DFT results

Q: What does DFT-PBEsol give for Cr₆FeCoB₄ (Amm2, orthorhombic)?
A: The average bond length from Co to its 15 closest atoms is 2.479 Å.